Se in C2/m, at 3 GPa
functional: rVV10
frequency of the lowest Γ-point optical mode (negative values denote imaginary frequencies): 76.31 cm^-1

orthorhombic In₂Al₃As₅ in #44
functional: PET-MAD-S 1.6 (machine-learned potential)
frequency of the lowest Γ-point optical mode (negative values denote imaginary frequencies): 51.71 cm^-1
κl,avg (300 K): 19.72 W/(m K)
average lattice thermal conductivity of the isotopically pure crystal at 300 K: 19.76 W/(m K)

hexagonal SrAgSn in #194
functional: MACE-MPA-0 (machine-learned potential)
frequency of the lowest Γ-point optical mode (negative values denote imaginary frequencies): 23.87 cm^-1

shcherbinaite (vanadium(V) oxide)
functional: r2SCAN+D3(BJ)-ATM
frequency of the lowest Γ-point optical mode (negative values denote imaginary frequencies): 65.05 cm^-1
average high-frequency dielectric constant: 5.138
directionally averaged long-wavelength refractive index: 2.267
experiment: electronic permittivity 4, refractive index 2.42

orthorhombic MoPt in #51, [010], [001] shear strain component = +1.2%
functional: PBEsol
frequency of the lowest Γ-point optical mode (negative values denote imaginary frequencies): 96.91 cm^-1

NiAuAgIn2 in P3m1
functional: HSE06
frequency of the lowest Γ-point optical mode (negative values denote imaginary frequencies): 56.55 cm^-1

tetragonal Ni₂CuZn₄ in #139
functional: HSE06
frequency of the lowest Γ-point optical mode (negative values denote imaginary frequencies): 48.32 cm^-1

cubic BaAg₅ in #216
functional: HSE06
frequency of the lowest Γ-point optical mode (negative values denote imaginary frequencies): 38.74 cm^-1

In5N2PAs2 in R3m
functional: PET-OMAD-S (machine-learned potential)
frequency of the lowest Γ-point optical mode (negative values denote imaginary frequencies): 30.94 cm^-1

CoPtF6 in R-3, at 3 GPa
functional: r2SCAN
frequency of the lowest Γ-point optical mode (negative values denote imaginary frequencies): 168.2 cm^-1

Al5PAsSb3 in Imm2
functional: PBEsol
frequency of the lowest Γ-point optical mode (negative values denote imaginary frequencies): 52.04 cm^-1

tetragonal RbLiCl₂ in #129, uniaxially strained by +2.4% along [001]
functional: PBEsol
frequency of the lowest Γ-point optical mode (negative values denote imaginary frequencies): 38.41 cm^-1
average high-frequency dielectric constant: 2.593
directionally averaged long-wavelength refractive index: 1.610
optical birefringence (extraordinary minus ordinary): -0.023